Simulation summary

Q: What does r2SCAN+rVV10 give for C2H20CdN6O12S2 (P-1, #2)?
A: The average Bader charge of Cd is 1.47 e, the average Bader charge of C is 1.84 e, the average Bader charge of O is -1.37 e, the average Bader charge of N is -1.32 e, the average Bader charge of H is 0.55 e and the average Bader charge of S is 4.07 e.

Q: What does r2SCAN give for NpRh3 (Pm-3m, #221)?
A: The average Bader charge of Np is 1.39 e and the average Bader charge of Rh is -0.46 e.